At the PBEsol at r2SCAN's lattice level, the (Si_{Ga}–O_{i}) defect complex in GaInO4Zn (P2/m) (Ga and Zn ordered in rows, charge +1, C1 but nearly Cs symmetry, local vibrational mode: the highest of 4, mainly a stretch of O-O) (remark: its lab check passed, but had no case like this) shows a harmonic wavenumber of 988 cm-1.